crystal	symmetry	method	remark	E_f [eV atom⁻¹]
GaAlPSb	#25	SevenNet-0 (machine-learned potential)	-	-0.29
SrCrNiO4	#59	PBE+U	-	-2.17
BiNbO4	I-4m2	RPBE	doubtful: it includes the strain energy of another functional's geometry	-1.82
Ti2V2Si3Ge	#47	r2SCAN+rVV10	doubtful: it includes the strain energy of another functional's geometry	-0.40
ScFe5	#191	PBE	-	-0.07
MgCd5S3Se3	#156	PBE	-	-0.75
PbHgTe2	R3m	SevenNet-0+D3(BJ) (machine-learned potential)	doubtful: it relaxed to a cell whose proportions differ from the given one's by over 8%	-0.07
Ba2SnTiO6	#123	PBE	-	-2.63